DFT results

* clean Co(0001), C atom (in C5H5; bonded to H and 2 C, and to Co of the surface; one of 5 alike) of reacted MgCp2 (split into C5H5Mg (on Co) and C5H5 (on Co)), surface coverage 1.19 nm⁻²: r²SCAN+rVV10 (remark: other products may be lower) length of the C–H bond 1.08 Å, minimum C–C bond length 1.45 Å, largest bond length d(C–C) 1.46 Å, C(adsorbate)-Co(surface) bond distance 2.08 Å, vertical offset Δz from the highest non-H atom of the pre-adsorption surface 2.1 Å
* Mo(110)-(2×1)-O (θ = 1/2, 3-fold hollow sites), C atom (bonded to H and 2 C) of intact adsorbed hexafluoroacetylacetone (enol), surface coverage 0.89 nm⁻²: r²SCAN+rVV10 (remark: at best metastable, as a reacted form is lower) length of the C–H bond 1.08 Å, minimum C–C bond length 1.34 Å, largest bond length d(C–C) 1.48 Å, vertical offset Δz from the highest non-H atom of the pre-adsorption surface 2.0 Å